First-principles data

| crystal | space group | case | functional | result |
|---|---|---|---|---|
| In2Ag3Ge2 | C2/m | - | DFT (PBEsol) | density of states within about 0.2 eV of the Fermi level 0.396 states/eV per atom |
| beta-tin Ge | - | - | DFT (PBE) | density of states within about 0.2 eV of the Fermi level 0.409 states/eV per atom; mean Fermi velocity 13.21 10⁵ m/s |
| MoP | No. 187 | shear strain of +3.38% between the [1-100] and [11-20] directions | DFT (PBE) | density of states within about 0.2 eV of the Fermi level 0.416 states/eV per atom; mean Fermi velocity 5.891 10⁵ m/s; energy relative to the unstrained cell 5.610 meV/atom; shear stress 3.627 GPa |
| Cd2FeClBr5 | No. 156 | at the lattice parameters of Mg2FeClBr5 | rVV10 | density of states within about 0.2 eV of the Fermi level 0.347 states/eV per atom; spin polarisation near the Fermi level -100 %; largest spin moment on one atom 3.466 μB |